SiCH3* → CH3* + Si* on the Al-terminated θ-CuAl2(001) surface / rev-vdW-DF2 / d(C–Si) at the transition state for the bond being cleaved: 2.27 angstrom / imaginary frequency of the transition state (magnitude, rigid slab): 206 1/cm / q_Bader(ads) at the TS: -1.30 e / zero-point vibrational energy correction to the forward reaction barrier: -0.06 eV
the reaction SiBr2CH3* → CH3* + SiBr2* on Si-terminated TaSi2(10-12) / rev-vdW-DF2 / d(C–Si) at the transition state for the bond being cleaved: 2.20 angstrom / imaginary frequency of the transition state (magnitude, rigid slab): 187 1/cm / q_Bader(ads) at the TS: -0.51 e / zero-point vibrational energy correction to the forward reaction barrier: -0.03 eV